Calculated properties

Na2Li2MgZnTe4 (Cm, No. 8), +3.6% strain applied along the [010] axis | PET-OMAD-S (machine-learned potential) | mean atomic volume 26.9 Å³/atom
B2Al4P3Sb3 (P-4m2, No. 115) | DFT-r2SCAN | mean atomic volume 21.2 Å³/atom